Calculated properties

Q: What does ωB97M-V/SMD//B3LYP-D4 give for the second transition state in the aqueous oxidation of the Si-C bond of Si(OH)3-CH3 (a cluster model of a low-k organosilicate) by HO2⁻ (3 further explicit waters, etchant at 1 mol/L, multistep oxidation; at this point: C-O forms, Si-C breaks, O-O breaks and H transfer) (remark: probably too high, as this functional overestimates saddles with a long O-O bond)?
A: The Si-C Wiberg bond order (bond to the leaving group) is 0.44, the intrinsic atomic orbital charge on the central Si is 1.82 e and the intrinsic atomic orbital charge on the leaving C is -0.77 e.

Task: estimate the ωB97M-V/SMD//B3LYP-D4 result for the second transition state in the aqueous cleavage of the Si-C bond of SiF3-CH3 (a cluster model of a low-k organosilicate) by water (4 further explicit waters, in pure water, associative path; at this point: H transfer).
Answer: Si-C Wiberg bond order (bond to the leaving group) 0.79, intrinsic atomic orbital charge on the central Si 1.93 e and intrinsic atomic orbital charge on the leaving C -0.94 e

Q: What does ωB97M-V/SMD//B3LYP-D4 give for the first transition state in the aqueous cleavage of the Si-C bond of SiF3-CH3 (a cluster model of a low-k organosilicate) by OH⁻ (6 further explicit waters, etchant at 1 mol/L, associative path; at this point: Si-O forms and H transfer)?
A: The Si-C Wiberg bond order (bond to the leaving group) is 0.85, the intrinsic atomic orbital charge on the central Si is 2.01 e, the intrinsic atomic orbital charge on the leaving C is -0.96 e and the Si-O Wiberg bond order (forming bond) is 0.03.

Task: estimate the ωB97M-V/SMD//B3LYP-D4 result for the first transition state in the aqueous cleavage of the Si-C bond of Si(OH)3-CH=CH2 (a cluster model of a low-k film, as made or after a plasma) by F⁻ (3 further explicit waters, etchant at 1 mol/L, associative path; at this point: Si-F forms).
Answer: Si-C Wiberg bond order (bond to the leaving group) 0.73, intrinsic atomic orbital charge on the central Si 1.78 e, intrinsic atomic orbital charge on the leaving C -0.58 e and Si-F Wiberg bond order (forming bond) 0.24

Q: What does ωB97M-V/SMD//B3LYP-D4 give for the first intermediate in the aqueous cleavage of the Si-C bond of SiF3-CH3 (a cluster model of a low-k organosilicate) by F⁻ (1 further explicit water, etchant at 1 mol/L, associative path; at this point: adduct)?
A: The Si-C Wiberg bond order (bond to the leaving group) is 0.78, the intrinsic atomic orbital charge on the central Si is 1.96 e and the intrinsic atomic orbital charge on the leaving C is -0.95 e.

Task: estimate the ωB97M-V/SMD//B3LYP-D4 result for the intermediate in the aqueous cleavage of the Si-C bond of Si(OH)F2-CH3 (a cluster model of a low-k organosilicate) by F⁻ (3 further explicit waters, etchant at 1 mol/L, associative path; at this point: adduct).
Answer: Si-C Wiberg bond order (bond to the leaving group) 0.78, intrinsic atomic orbital charge on the central Si 1.90 e and intrinsic atomic orbital charge on the leaving C -0.93 e

Task: estimate the ωB97M-V/SMD//B3LYP-D4 result for the first transition state in the aqueous oxidation of the Si-C bond of Si(OSiH3)3-CH3 (a cluster model of a low-k organosilicate) by peracetic acid (3 further explicit waters, etchant at 1 mol/L, multistep oxidation; at this point: Si-O forms and 3 H transfers).
Answer: Si-C Wiberg bond order (bond to the leaving group) 0.79, intrinsic atomic orbital charge on the central Si 1.76 e, intrinsic atomic orbital charge on the leaving C -0.91 e and Si-O Wiberg bond order (forming bond) 0.38

Q: What does ωB97M-V/SMD//B3LYP-D4 give for the intermediate in the aqueous cleavage of the Si-C bond of SiF3-CH3 (a cluster model of a low-k organosilicate) by HF with H3O⁺ (3 further explicit waters, etchant at 1 mol/L, its parts already together, associative path; at this point: adduct)?
A: The Si-C Wiberg bond order (bond to the leaving group) is 0.81, the intrinsic atomic orbital charge on the central Si is 1.94 e and the intrinsic atomic orbital charge on the leaving C is -0.94 e.

Q: What does ωB97M-V/SMD//B3LYP-D4 give for transition state 2 of the Si(NH$_{2}$)$_{3}$-CH$_{2}$SiH$_{3}$ + HF$_{2}$⁻ reaction in aqueous solution (Si–C scission, cluster model of SiCN) (3 further explicit waters, etchant at 1 mol/L, associative path; at this point: Si-O forms and H transfer)?
A: The Si-C Wiberg bond order (bond to the leaving group) is 0.77, the intrinsic atomic orbital charge on the central Si is 1.71 e, the intrinsic atomic orbital charge on the leaving C is -1.08 e and the Si-O Wiberg bond order (forming bond) is 0.12.

Q: What does ωB97M-V/SMD//B3LYP-D4 give for the first transition state in the aqueous cleavage of the Si-C bond of Si(OH)3-C2H5 (a cluster model of a low-k film, as made or after a plasma) by HF (3 further explicit waters, etchant at 1 mol/L, associative path; at this point: Si-F forms and H transfer)?
A: The Si-C Wiberg bond order (bond to the leaving group) is 0.78, the intrinsic atomic orbital charge on the central Si is 1.81 e, the intrinsic atomic orbital charge on the leaving C is -0.72 e and the Si-F Wiberg bond order (forming bond) is 0.20.

Task: estimate the ωB97M-V/SMD//B3LYP-D4 result for the second transition state in the aqueous cleavage of the Si-C bond of Si(CH2SiH3)F2-CH2SiH3 (a cluster model of SiC or SiCO) by OH⁻ (3 further explicit waters, etchant at 1 mol/L, associative path; at this point: Si-C breaks and H transfer).
Answer: Si-C Wiberg bond order (bond to the leaving group) 0.18, intrinsic atomic orbital charge on the central Si 1.89 e and intrinsic atomic orbital charge on the leaving C -1.20 e

Q: What does ωB97M-V/SMD//B3LYP-D4 give for the intermediate in the aqueous cleavage of the Si-C bond of Si(OH)F2-CH2SiH3 (a cluster model of SiC or SiCO) by acid hydrolysis with H3O⁺ (3 further explicit waters, etchant at 1 mol/L, associative path; at this point: adduct) (remark: a structure keeps a stray imaginary mode)?
A: The Si-C Wiberg bond order (bond to the leaving group) is 0.79, the intrinsic atomic orbital charge on the central Si is 1.90 e and the intrinsic atomic orbital charge on the leaving C is -1.13 e.

Q: What does ωB97M-V/SMD//B3LYP-D4 give for the transition state in the aqueous cleavage of the Si-C bond of SiF-CH2 at a corner of the cage Si4(CH2)6, whose other corners bear H (a cluster model of SiC) by acid hydrolysis with H3O⁺ (3 further explicit waters, etchant at 1 mol/L, direct path with no adduct; at this point: Si-O forms, Si-C breaks and 4 H transfers)?
A: The Si-C Wiberg bond order (bond to the leaving group) is 0.31, the intrinsic atomic orbital charge on the central Si is 1.72 e, the intrinsic atomic orbital charge on the leaving C is -0.99 e and the Si-O Wiberg bond order (forming bond) is 0.03.

Q: What does ωB97M-V/SMD//B3LYP-D4 give for the intermediate in the aqueous cleavage of the Si-C bond of Si(OH)3-CH3 (a cluster model of a low-k organosilicate) by two HF (3 further explicit waters, etchant at 1 mol/L, its parts already together, associative path; at this point: adduct)?
A: The Si-C Wiberg bond order (bond to the leaving group) is 0.79, the intrinsic atomic orbital charge on the central Si is 1.82 e, the intrinsic atomic orbital charge on the leaving C is -0.92 e and the Si-F Wiberg bond order (new bond) is 0.45.

Q: What does ωB97M-V/SMD//B3LYP-D4 give for the first transition state in the aqueous cleavage of the Si-C bond of Si(NH2)3-CH2SiH3 (a cluster model of SiCN) by HF (3 further explicit waters, etchant at 1 mol/L, associative path; at this point: Si-F forms)?
A: The Si-C Wiberg bond order (bond to the leaving group) is 0.78, the intrinsic atomic orbital charge on the central Si is 1.67 e, the intrinsic atomic orbital charge on the leaving C is -1.11 e and the Si-F Wiberg bond order (forming bond) is 0.16.

Task: estimate the ωB97M-V/SMD//B3LYP-D4 result for the second transition state in the aqueous cleavage of the Si-C bond of Si(CH3)2(OH)-CH3 (a cluster model of a low-k organosilicate) by acid hydrolysis with H3O⁺ (3 further explicit waters, etchant at 1 mol/L, dissociative path; at this point: H transfer).
Answer: Si-C Wiberg bond order (bond to the leaving group) 0.04, intrinsic atomic orbital charge on the central Si 1.71 e and intrinsic atomic orbital charge on the leaving C -0.68 e

Q: What does ωB97M-V/SMD//B3LYP-D4 give for the second transition state in the aqueous cleavage of the Si-C bond of Si(OH)F2-CH2SiH3 (a cluster model of SiC or SiCO) by HF (3 further explicit waters, etchant at 1 mol/L, associative path; at this point: Si-C breaks and H transfer)?
A: The Si-C Wiberg bond order (bond to the leaving group) is 0.47, the intrinsic atomic orbital charge on the central Si is 1.97 e and the intrinsic atomic orbital charge on the leaving C is -1.10 e.

Task: estimate the ωB97M-V/SMD//B3LYP-D4 result for the intermediate in the aqueous cleavage of the Si-C bond of Si(OH)3-CH2SiH3 (a cluster model of SiC or SiCO) by acid hydrolysis with H3O⁺ (6 further explicit waters, etchant at 1 mol/L, direct path with no adduct; at this point: with the bond whole).
Answer: Si-C Wiberg bond order (bond to the leaving group) 0.32, intrinsic atomic orbital charge on the central Si 1.95 e and intrinsic atomic orbital charge on the leaving C -1.01 e

Q: What does ωB97M-V/SMD//B3LYP-D4 give for the first transition state in the aqueous cleavage of the Si-C bond of Si(NH2)3-CH2SiH3 (a cluster model of SiCN) by water (3 further explicit waters, in pure water, associative path; at this point: Si-O forms)?
A: The Si-C Wiberg bond order (bond to the leaving group) is 0.78, the intrinsic atomic orbital charge on the central Si is 1.66 e, the intrinsic atomic orbital charge on the leaving C is -1.10 e and the Si-O Wiberg bond order (forming bond) is 0.14.

Task: estimate the ωB97M-V/SMD//B3LYP-D4 result for the second transition state in the aqueous cleavage of the Si-C bond of Si(OH)3-C2H5 (a cluster model of a low-k film, as made or after a plasma) by F⁻ (3 further explicit waters, etchant at 1 mol/L, associative path; at this point: Si-C breaks and H transfer).
Answer: Si-C Wiberg bond order (bond to the leaving group) 0.24, intrinsic atomic orbital charge on the central Si 1.91 e and intrinsic atomic orbital charge on the leaving C -0.76 e

Q: What does ωB97M-V/SMD//B3LYP-D4 give for the second transition state in the aqueous cleavage of the Si-C bond of Si(OH)3-C≡CH (a cluster model of a low-k film, as made or after a plasma) by HF (3 further explicit waters, etchant at 1 mol/L, associative path; at this point: Si-C breaks and 2 H transfers)?
A: The Si-C Wiberg bond order (bond to the leaving group) is 0.18, the intrinsic atomic orbital charge on the central Si is 1.95 e and the intrinsic atomic orbital charge on the leaving C is -0.58 e.

Task: estimate the ωB97M-V/SMD//B3LYP-D4 result for the second transition state in the aqueous cleavage of the Si-C bond of SiF3-CH(SiH3)2 (a cluster model of SiC or SiCO) by HF2⁻ (3 further explicit waters, etchant at 1 mol/L, associative path; at this point: Si-F forms and H transfer).
Answer: Si-C Wiberg bond order (bond to the leaving group) 0.68, intrinsic atomic orbital charge on the central Si 1.92 e, intrinsic atomic orbital charge on the leaving C -1.30 e and Si-F Wiberg bond order (forming bond) 0.20

Q: What does ωB97M-V/SMD//B3LYP-D4 give for the first transition state in the aqueous cleavage of the Si-C bond of Si(OH)3-CH2SiH3 (a cluster model of SiC or SiCO) by HF2⁻ (2 further explicit waters, etchant at 1 mol/L, associative path; at this point: Si-F forms)?
A: The Si-C Wiberg bond order (bond to the leaving group) is 0.76, the intrinsic atomic orbital charge on the central Si is 1.82 e, the intrinsic atomic orbital charge on the leaving C is -1.12 e and the Si-F Wiberg bond order (forming bond) is 0.19.

Task: estimate the ωB97M-V/SMD//B3LYP-D4 result for the intermediate in the aqueous oxidation of the Si-C bond of SiF3-CH3 (a cluster model of a low-k organosilicate) by H2SO5 (3 further explicit waters, etchant at 1 mol/L, its parts already together, multistep oxidation; at this point: adduct).
Answer: Si-C Wiberg bond order (bond to the leaving group) 0.80, intrinsic atomic orbital charge on the central Si 1.89 e, intrinsic atomic orbital charge on the leaving C -0.93 e and Si-O Wiberg bond order (new bond) 0.62